DFT results

1. bare AlN (10-10) substrate, C atom (in C2H6N; bonded to 3 H and N; C-N 1.44 Å) of the adsorbed product of the step Hf(NMe2)4 → Hf(NMe2)3* + NMe2*, surface coverage 1.08 nm⁻²: PBEsol ΔSCF on r2SCAN+rVV10 geometries (remark: not checked against measurements; the product may have lower forms) core-level C 1s binding-energy shift (relative to C bonded to 3 H and N in gaseous Hf(NMe2)4, a mean over 8 such atoms) -0.49 eV
2. (OH + H)/Ge(100)-(2×1) (one pair on each dimer, every OH on the same side of the row), etch step (*Ge)2(*GeH)Ge(OH) + H2O(g) → (*Ge)(*GeH)Ge(OH)2 + *GeH (H2O breaking the Ge-Ge back bond), Ge centre, initial d(Ge–O) = 1.80 Å, d(Ge–Ge) = 2.44, 2.45, 2.52 Å, breaking the bond initially 2.45 Å long, 1.28 nm² cell: HSE06-D3(BJ)//r2SCAN+rVV10 with a ωB97M-V cluster correction (remark: not checked against measurements) adsorption energy before reaction (negative if bound) -0.65 eV, reaction energy (from the separated reactants to the product) 0.28 eV